RPBE//rev-vdW-DF2 predicts that the reaction SiF4* → SiF3* + F* on Co/Si-terminated CoSi2(110) (remark: not checked against measurements) has a reaction energy (each species adsorbed separately) of -0.12 eV. r2SCAN+rVV10 predicts that the etch step *HfBr2 + HBr(g) → *HfBr2-Br + H (on 1 O), where Br is shared with Hf (HBr splitting its H-Br bond; once the site has reacted with 2 HBr) on clean m-HfO2(001) (lateral cell area of 1.06 nm²) (remark: not checked against measurements; other bonds change too; the product isn't quite the equation's; the surface is metastable, as it has a lower form) has a reaction energy (from the separated reactants to the product) of -1.42 eV. rev-vdW-DF2 on r2SCAN+rVV10 geometries gives the reaction Hf-O + HBr → Hf-Br + H-O of one molecule with one Hf-O bond in Hf2Si2O5N2 glass (one typical site, r(Hf–O) = 2.27 Å, CN of attacked Hf = 5 O + 2 N, CN of leaving O = 3 Hf, θ(Hf–O–Hf) = 101°, 106° from the reacting bond) (remark: the same calculation in r2SCAN+rVV10 missed its lab check on reaction energies; a learned potential made the glass; other bonds change too; the search is unsure in glasses with a metal; the molecule falls apart with no barrier; the attacked bond doesn't fully break) a reaction energy (from the free gas and the empty glass, negative if favourable) of 2.13 eV. RPBE//r2SCAN+rVV10 predicts that the reaction CH3* + H* → CH4(g) (recombinative desorption) at neighbouring atoms of two dimers in one row (Ge-CH3 and Ge-H) on H-terminated Ge(001)-(2×1) except at the reaction site (2.56 nm² slab cell) (remark: not checked against measurements) has a reaction energy (to the separated products) of 0.60 eV, a reaction energy (to the adsorbed products, before desorption) of 0.65 eV and a desorption energy of the gaseous product of -0.05 eV. rev-vdW-DF2 gives *AlH(CH2CHCH2) → *AlH + *CH2CHCH2 on the Al-terminated (100) facet of NiAl (remark: this method puts whole depositions too far uphill) a reaction energy (each species adsorbed separately) of -0.72 eV. RPBE//rev-vdW-DF2 predicts that the reaction Cu(C2H5)* + H* → Cu* + C2H6* on Al/Cu-terminated η2-CuAl(001) (axes b < c < a) (remark: this method puts whole depositions too far uphill) has a reaction energy (each species adsorbed separately) of -0.15 eV. RPBE//rev-vdW-DF2 predicts that N2H4(ads) → 2 NH2(ads) on Pt(111) (remark: not checked against measurements) has a reaction energy (each species adsorbed separately) of -0.38 eV. rev-vdW-DF2 predicts that the step in which adsorbed RuHCl(CO)3 and adsorbed H react to give adsorbed RuCl(CO)3 and adsorbed H2 on Al/Ru-terminated RuAl(110) (remark: this method puts whole depositions too far uphill) has a reaction energy (each species adsorbed separately) of -0.03 eV. rev-vdW-DF2//r2SCAN+rVV10 gives the etch step *GaF + HF(g) → *GaF-F + H (on 1 P) (HF splitting its H-F bond; once the site has reacted with 1 HF) on adsorbate-free GaP(110) (lateral cell area of 1.25 nm²) (remark: not checked against measurements; other bonds change too; the product isn't quite the equation's) a reaction energy (from the separated reactants to the product) of -0.87 eV. rev-vdW-DF2 predicts that the reaction Ru(CH2CHCHCH2)(PhEt)* → Ru(CH2CHCHCH2)* + PhEt* on Ru(0001) (PhEt: ethylbenzene) (remark: this method puts whole depositions too far uphill; a bond is so stretched that an adsorbate may be little more than its pieces) has a reaction energy (each species adsorbed separately) of -0.88 eV. r2SCAN+rVV10 gives the reaction Si-O + HCl → Si-Cl + H-O of one molecule with one Si-O bond in amorphous La2Si2O7 (at one 1.61 Å bond picked for a low transition state, with the attacked Si bonded to 4 O, and the leaving O to 1 Si and 2 La at angles of 99° and 109° to the bond) (remark: this method missed its lab check on reaction energies; a learned potential made the glass; other bonds change too; the search is unsure in glasses with a metal; the molecule falls apart with no barrier; the attacked bond doesn't fully break; includes a lasting rearrangement of the glass) a reaction energy (from the free gas and the empty glass, negative if favourable) of 0.06 eV. PBE0-D3(BJ) on r2SCAN+rVV10 geometries predicts that the reaction B-O + HBr → B-Br + H-O of one molecule with one B-O bond in BPSG with an atomic ratio B:P:Si = 3:2:14 (modeled as Si28B6P4O75) (attack on B in one BO3 unit, breaking a representative 1.36 Å bond to the O that bridges 1 B and 1 Si at 137°) (remark: the same calculation in r2SCAN+rVV10 missed its lab check on reaction energies; the glass is a bond-switching model; the attacked bond doesn't fully break) has a reaction energy (from the free gas and the empty glass, negative if favourable) of 0.43 eV. PBE0-D3(BJ) on r2SCAN+rVV10 geometries predicts that the reaction Si-C + CH3OH → Si-OCH3 + H-C of one molecule with one Si-C bond in amorphous hydrogenated silicon carbide (a-SiC:H) containing 42 at.% hydrogen (Si40C44H60 model) (one 1.88 Å bond, chosen for its low-lying saddle point, between the attacked Si (bonded to 4 C) and the leaving C (bonded to 4 Si, at 85°, 119° and 137° to the bond)) (remark: the same calculation in r2SCAN+rVV10 missed its lab check on reaction energies; the glass is a bond-switching model; other bonds change too; the attacked bond doesn't fully break) has a reaction energy (from the free gas and the empty glass, negative if favourable) of 1.00 eV. PBE0-D3(BJ) on r2SCAN+rVV10 geometries predicts that the reaction Zn-O + H2 → Zn-H + H-O of one molecule with one Zn-O bond in InGaZnO4 glass (one representative bond, r = 2.06 Å, attacked atom Zn (neighbors O ×5), leaving atom O (neighbors Zn ×2, In ×2, angles to the bond 84°/115°/138°)) (remark: the same calculation in r2SCAN+rVV10 missed its lab check on reaction energies; a learned potential made the glass; other bonds change too; the search is unsure in glasses with a metal; reducing the cations instead may be far more favourable) has a reaction energy (from the free gas and the empty glass, negative if favourable) of 1.04 eV. RPBE//rev-vdW-DF2 predicts that the reaction CO* → C* + O* on Ir(211) precovered with 9.1 CO per nm² (1.09 nm² cell) (remark: not checked against measurements) has a reaction energy (each species adsorbed separately) of 2.01 eV. r2SCAN+rVV10 predicts that the reaction Ge-Se + H2O → Ge-OH + H-Se of one molecule with one Ge-Se bond in amorphous GeSe (mean over 2 typical bonds) (remark: this method missed its lab check on reaction energies; a learned potential made the glass; many such bonds gave no path) has a reaction energy (from the free gas and the empty glass, negative if favourable) of 0.97 eV. r2SCAN+rVV10//rev-vdW-DF2 predicts that adsorbed CH3C → adsorbed CH2C + adsorbed H on θ-CuAl2(101) with Al/Cu termination (remark: not checked against measurements; the surface itself rearranges) has a reaction energy (each species adsorbed separately) of 0.10 eV. HSE06-D3(BJ)//r2SCAN+rVV10 predicts that the etch step (*Cl)2(*O)2(*OH)InCl → the surface without it + InCl3(g) (InCl3 leaving; once the site has reacted with 3 HCl) on bare bixbyite In2O3(111) slab (periodic slab with a lateral area of 1.78 nm²) (remark: not checked against measurements; it's only for a move to another site; other bonds change too) has a reaction energy (to the adsorbed products, before desorption) of 0.12 eV. RPBE//rev-vdW-DF2 predicts that the reaction HfCp(NH)Cl* → HfCpCl* + NH* on Hf/N-terminated HfN(100) (remark: this method puts whole depositions too far uphill) has a reaction energy (each species adsorbed separately) of 1.38 eV. r2SCAN+rVV10 predicts that the reaction CH3* + H* → CH4(g) (recombinative desorption) at two top atoms that face each other across a trough (Ga-CH3 and As-H) on GaAs (110) surface, otherwise clean (1.35 nm² slab cell) (remark: not checked against measurements) has a reaction energy (to the separated products) of -0.57 eV, a reaction energy (to the adsorbed products, before desorption) of -0.75 eV and a desorption energy of the gaseous product of 0.18 eV. optB88-vdW//rev-vdW-DF2 gives the reaction HCOOH* → CHOH* + O* on Mo(110) precovered with 1.8 CH2CHCHCH2 per nm² (1.12 nm² cell) (remark: not checked against measurements; the layer has a lower arrangement that the search missed) a reaction energy (each species adsorbed separately) of -1.11 eV. rev-vdW-DF2//r2SCAN+rVV10 predicts that the etch step (*Si)GeH(OH)2 + H(g) → *Si• + GeH2(OH)2(g) (H• breaking the last Ge-Si back bond, from the Ge side) on H-covered Si(111) with one adatom bound to each topmost Si (periodic slab with a lateral area of 1.15 nm²) (remark: not checked against measurements) has a reaction energy (from the separated reactants to the separated products) of -0.80 eV, a reaction energy (from the separated reactants to the adsorbed products, before desorption) of -1.04 eV and a desorption energy of the gaseous product of 0.24 eV. rev-vdW-DF2 gives the reaction CH3NH* → CH3N* + H* on Sc/Si-terminated ScSi(010) (axes c < a < b) (remark: not checked against measurements) a reaction energy (each species adsorbed separately) of 0.43 eV. r2SCAN+rVV10 predicts that the etch step (*N)SiF3 + HCl(g) + NH3(g) → *NH + NH3(g) + SiClF3(g) (HCl breaking the last Si-N back bond, with NH3 as the proton's relay; once the site has reacted with 2 HF) on NH2/NH-terminated β-Si3N4(0001) (6.0 NH2/nm², 6.0 NH/nm²) (periodic slab with a lateral area of 1.50 nm²) (remark: not checked against measurements) has a reaction energy (from the separated reactants to the separated products) of -0.14 eV, a reaction energy (from the separated reactants to the adsorbed products, before desorption) of -1.54 eV and a desorption energy of both gaseous products of 1.40 eV.